First-principles data

Compound & Symmetry & Case & Theory & Result \\
\hline
BaP3 & C2/m & +3% biaxial strain in the (100) plane & DFT-PBEsol & energy relative to the unstrained structure 11.03 meV per atom; mean biaxial stress (tension positive) 2.384 GPa \\
InTi$_3$ & I4/mmm, #139 & under uniaxial strain of +2% in the [001] direction & MACE-MPA-0 (machine-learned potential) & energy relative to the unstrained structure 2.155 meV per atom; σ (uniaxial, tension positive) 1.985 GPa \\
B$_4$PAsSb$_2$ & R3m, #160 & under uniaxial strain of -0.5% in the [11-20] direction & PET-OMAD-S+D3(BJ) (machine-learned potential) & energy relative to the unstrained structure 0.233 meV per atom; σ (uniaxial, tension positive) -1.060 GPa \\
MgSrBaB$_2$S$_6$ & Cm, #8 & ε$_{biax}$ = +1% in the (100) plane & PET-MAD-S 1.6 (machine-learned potential) & energy relative to the unstrained structure 1.490 meV per atom; mean biaxial stress (tension positive) 1.042 GPa \\